DFT results

Formula	Space group	System	Method	Remark	Axial hyperfine parameter b of ⁹¹Zr (defined by A∥ = a + 2b) [MHz]
monoclinic ZrO2	P21/c	C on O's site next to interstitial H, charge 0, spin 1/2, on the O site with 3 Zr at a mean 2.09 Å, about C1 symmetry, nucleus: Zr with 6 O at 2.10 to 2.24 Å, 1 C at 2.21 Å and 1 H at 2.25 Å, 2.21 Å from the atom with the most spin	r²SCAN on HSE06 geometries	this charge is never the stable one; the isotropic part lacks core polarization; in a test radical the isotropic part was over 25% off the all-electron value	-4.44
ordered Hf₀.₅Zr₀.₅O₂	Pc, #7	N in an interstitial position (Nᵢ), polar orthorhombic phase, Hf and Zr in alternate (001) planes, charge 0, spin 1/2, about C1 symmetry, nucleus: Zr with 7 O at 2.02 to 2.25 Å and 1 N at 2.89 Å, 2.89 Å from the atom with the most spin	DD-PBE0 on HSE06 geometries	the isotropic part lacks core polarization	-1.74